Relaxed structures from a DFT study of CCHC(CC)CC adsorbed on Al/Ru-terminated RuAl(110)

They can include metastable forms and reference structures, such as a clean host or a free molecule. Learned potentials proposed many of the starting structures, and made any amorphous part.

A slab (Al32C7HRu32), relaxed in rev-vdW-DF2 with the first 32 atoms held:
72
Lattice="10.3674 0 0 -3.4558 9.7744 0 0 0 22.5" pbc="T T F"
Ru 0.864 1.222 6
Al 3.456 1.222 6
Ru 6.048 1.222 6
Al 8.639 1.222 6
Al 0 3.665 6
Ru 2.592 3.665 6
Al 5.184 3.665 6
Ru 7.776 3.665 6
Ru -0.864 6.109 6
Al 1.728 6.109 6
Ru 4.32 6.109 6
Al 6.912 6.109 6
Al -1.728 8.553 6
Ru 0.864 8.553 6
Al 3.456 8.553 6
Ru 6.048 8.553 6
Al 0 0 8.116
Ru 2.592 0 8.116
Al 5.184 0 8.116
Ru 7.776 0 8.116
Ru -0.864 2.444 8.116
Al 1.728 2.444 8.116
Ru 4.32 2.444 8.116
Al 6.912 2.444 8.116
Al -1.728 4.887 8.116
Ru 0.864 4.887 8.116
Al 3.456 4.887 8.116
Ru 6.048 4.887 8.116
Ru -2.592 7.331 8.116
Al 0 7.331 8.116
Ru 2.592 7.331 8.116
Al 5.184 7.331 8.116
Ru 0.842 1.222 10.205
Al 3.42 1.195 10.181
Ru 6.023 1.216 10.213
Al 8.638 1.203 10.242
Al 0.021 3.658 10.208
Ru 2.601 3.663 10.221
Al 5.183 3.69 10.218
Ru 7.784 3.658 10.25
Ru -0.859 6.12 10.213
Al 1.743 6.122 10.217
Ru 4.344 6.113 10.23
Al 6.915 6.105 10.248
Al 3.454 8.55 10.179
Ru 6.046 8.544 10.231
Al -1.711 8.566 10.166
Ru 0.876 8.553 10.21
Al 6.843 2.403 12.216
Ru 4.233 2.493 12.325
Al -1.567 4.832 12.252
Ru 0.94 4.862 12.29
Al 3.435 4.993 12.344
Al 0.066 7.312 12.343
Ru 2.628 7.432 12.3
Al 5.172 7.373 12.344
Al -3.444 9.744 12.307
Ru -0.897 9.718 12.287
Al 5.136 0.048 12.383
Ru 7.762 0.023 12.448
Ru -0.816 2.406 12.443
Al 1.705 2.385 12.356
Ru -2.548 7.332 12.394
Ru 6.041 4.987 12.555
C 8.221 1.384 13.738
C 5.405 3.036 13.729
C 7.58 5.856 13.658
C 6.441 3.671 14.222
C 8.529 2.582 14.284
C 8.303 5.078 14.58
C 7.78 3.732 14.692
H -1.14 5.399 15.068

A slab (Al32C7HRu32), relaxed in rev-vdW-DF2 with the first 32 atoms held:
72
Lattice="10.3674 0 0 -3.4558 9.7744 0 0 0 22.5" pbc="T T F"
Ru 0.864 1.222 6
Al 3.456 1.222 6
Ru 6.048 1.222 6
Al 8.639 1.222 6
Al 0 3.665 6
Ru 2.592 3.665 6
Al 5.184 3.665 6
Ru 7.776 3.665 6
Ru -0.864 6.109 6
Al 1.728 6.109 6
Ru 4.32 6.109 6
Al 6.912 6.109 6
Al -1.728 8.553 6
Ru 0.864 8.553 6
Al 3.456 8.553 6
Ru 6.048 8.553 6
Al 0 0 8.116
Ru 2.592 0 8.116
Al 5.184 0 8.116
Ru 7.776 0 8.116
Ru -0.864 2.444 8.116
Al 1.728 2.444 8.116
Ru 4.32 2.444 8.116
Al 6.912 2.444 8.116
Al -1.728 4.887 8.116
Ru 0.864 4.887 8.116
Al 3.456 4.887 8.116
Ru 6.048 4.887 8.116
Ru -2.592 7.331 8.116
Al 0 7.331 8.116
Ru 2.592 7.331 8.116
Al 5.184 7.331 8.116
Ru 0.857 1.24 10.246
Al 3.405 1.219 10.212
Ru 6.002 1.178 10.153
Al 8.672 1.228 10.207
Al 0.01 3.684 10.241
Ru 2.623 3.654 10.243
Al 5.217 3.704 10.22
Ru 7.794 3.7 10.196
Ru -0.852 6.123 10.215
Al 1.756 6.105 10.224
Al 6.927 6.126 10.238
Ru 0.833 8.525 10.193
Al 3.473 8.515 10.243
Al -1.749 8.558 10.162
Ru 6.042 8.566 10.234
Ru 4.341 6.1 10.26
Al 6.933 2.264 12.015
Al 1.546 9.75 12.142
Al 10.298 0.118 12.346
Al 1.642 2.505 12.329
Ru 0.921 4.947 12.319
Al 5.297 7.242 12.329
Ru -2.514 7.476 12.298
Ru 4.276 2.472 12.384
Ru 9.406 2.615 12.422
Al 3.475 4.945 12.371
Al -1.673 5.069 12.405
Al 0.058 7.342 12.401
Ru 4.352 9.748 12.38
Ru 2.521 0.015 12.484
Ru 6.127 4.751 12.493
Ru 2.638 7.45 12.492
C 7.773 3.439 13.487
C 3.454 1.111 13.719
C 2.816 9.093 13.65
C 6.383 0.663 13.799
C 6.508 3.2 13.925
C 5.734 1.946 14.125
C 4.302 1.975 14.48
H 3.93 2.639 15.266

A slab (Al32C7HRu32), relaxed in rev-vdW-DF2 with the first 32 atoms held:
72
Lattice="10.3674 0 0 -3.4558 9.7744 0 0 0 22.5" pbc="T T F"
Ru 0.864 1.222 6
Al 3.456 1.222 6
Ru 6.048 1.222 6
Al 8.639 1.222 6
Al 0 3.665 6
Ru 2.592 3.665 6
Al 5.184 3.665 6
Ru 7.776 3.665 6
Ru -0.864 6.109 6
Al 1.728 6.109 6
Ru 4.32 6.109 6
Al 6.912 6.109 6
Al -1.728 8.553 6
Ru 0.864 8.553 6
Al 3.456 8.553 6
Ru 6.048 8.553 6
Al 0 0 8.116
Ru 2.592 0 8.116
Al 5.184 0 8.116
Ru 7.776 0 8.116
Ru -0.864 2.444 8.116
Al 1.728 2.444 8.116
Ru 4.32 2.444 8.116
Al 6.912 2.444 8.116
Al -1.728 4.887 8.116
Ru 0.864 4.887 8.116
Al 3.456 4.887 8.116
Ru 6.048 4.887 8.116
Ru -2.592 7.331 8.116
Al 0 7.331 8.116
Ru 2.592 7.331 8.116
Al 5.184 7.331 8.116
Ru 0.876 1.22 10.209
Al 3.456 1.21 10.175
Ru 6.052 1.223 10.235
Al 8.653 1.234 10.191
Al -0.039 3.633 10.16
Ru 2.563 3.663 10.222
Al 5.183 3.651 10.243
Ru 7.752 3.675 10.212
Ru -0.851 6.108 10.214
Al 1.729 6.13 10.227
Ru 4.329 6.107 10.246
Al 6.934 6.111 10.21
Ru 0.88 8.54 10.23
Al -1.718 8.562 10.214
Al 3.462 8.556 10.233
Ru 6.055 8.558 10.205
Al 3.39 4.854 12.221
Al 0.017 0.01 12.344
Al 5.167 0.033 12.344
Ru 2.614 0.074 12.295
Al 6.955 2.426 12.328
Ru -0.85 2.471 12.291
Ru 0.779 4.913 12.349
Al 8.599 4.873 12.348
Ru -2.527 7.335 12.295
Al 5.325 7.308 12.275
Al -0.029 7.416 12.337
Al 1.71 2.453 12.373
Ru 4.323 2.455 12.431
Ru 4.311 9.77 12.376
Ru 6.061 4.888 12.453
Ru 2.517 7.325 12.517
C 4.838 3.76 13.737
C 1.908 5.743 13.709
C 4.214 8.399 13.747
C 4.012 7.201 14.204
C 5.009 5.001 14.271
C 3.996 5.89 14.739
C 2.647 5.324 14.802
H 2.404 4.453 15.416

A slab (Al32C7HRu32), relaxed in rev-vdW-DF2 with the first 32 atoms held:
72
Lattice="10.3674 0 0 -3.4558 9.7744 0 0 0 22.5" pbc="T T F"
Ru 0.864 1.222 6
Al 3.456 1.222 6
Ru 6.048 1.222 6
Al 8.639 1.222 6
Al 0 3.665 6
Ru 2.592 3.665 6
Al 5.184 3.665 6
Ru 7.776 3.665 6
Ru -0.864 6.109 6
Al 1.728 6.109 6
Ru 4.32 6.109 6
Al 6.912 6.109 6
Al -1.728 8.553 6
Ru 0.864 8.553 6
Al 3.456 8.553 6
Ru 6.048 8.553 6
Al 0 0 8.116
Ru 2.592 0 8.116
Al 5.184 0 8.116
Ru 7.776 0 8.116
Ru -0.864 2.444 8.116
Al 1.728 2.444 8.116
Ru 4.32 2.444 8.116
Al 6.912 2.444 8.116
Al -1.728 4.887 8.116
Ru 0.864 4.887 8.116
Al 3.456 4.887 8.116
Ru 6.048 4.887 8.116
Ru -2.592 7.331 8.116
Al 0 7.331 8.116
Ru 2.592 7.331 8.116
Al 5.184 7.331 8.116
Al 3.436 1.23 10.22
Ru 6.036 1.22 10.213
Al 8.623 1.212 10.215
Al 5.176 3.644 10.185
Al 0.017 3.671 10.214
Ru 2.587 3.674 10.214
Ru 7.775 3.657 10.215
Al 1.727 6.089 10.238
Ru 4.308 6.111 10.225
Al 6.879 6.072 10.18
Al -1.702 8.595 10.184
Ru 0.892 8.57 10.203
Al 3.482 8.57 10.153
Ru 0.844 1.214 10.264
Ru -0.883 6.117 10.258
Ru 6.075 8.541 10.255
Al 0.044 7.399 12.181
Ru -0.865 2.456 12.29
Al 1.754 2.466 12.335
Ru 4.327 2.457 12.305
Al -1.667 4.808 12.334
Al 3.486 4.86 12.33
Al 5.136 7.338 12.327
Ru 7.701 7.354 12.308
Ru 4.223 9.736 12.281
Al 5.13 0.014 12.401
Al 6.91 2.431 12.359
Ru 6.071 4.927 12.405
Ru 2.64 7.351 12.364
Al 10.204 0.081 12.477
Ru 0.878 4.886 12.467
Ru -0.899 9.685 12.455
C 7.306 5.806 13.654
C 1.432 6.637 13.659
C -2.399 8.917 13.706
C -1.29 8.137 13.921
C 0.249 6.208 14.104
C -1.022 6.801 14.408
C 8.232 5.838 14.663
H 8.289 5.137 15.502
